Within PBE0@PBE, an isolated sheet of zirconium disulfide (ZrS2) (uniaxial ε = -0.75% along the shortest lattice translation) is found to have an electron affinity (EA) of 4.51 eV.
An isolated sheet of vanadium chromium iodide VCrI6 was studied in r2SCAN, where its electron affinity (EA) equals 5.38 eV.
Within HSE06, an isolated sheet of ordered W0.5Mo0.5Se2 is found to have an electron affinity (EA) of 3.74 eV.
An isolated sheet of Hf3S4Se2 was studied in rSCAN, where its electron affinity (EA) equals 5.09 eV.